r2SCAN on HSE06 geometries run on β-Ga2O3 (space group C2/m), Be on Ga's site next to In on Ga's site, charge +1, spin 1, on the Ga site with 4 O at a mean 1.84 Å and the Ga site with 6 O at a mean 2.00 Å, about C1 symmetry finished: summed spin population Σρ(Be) = -0.02 electrons, summed spin population Σρ(Ga) = -0.04 electrons, summed spin population Σρ(In) = 0.00 electrons, summed spin population Σρ(O) = 2.06 electrons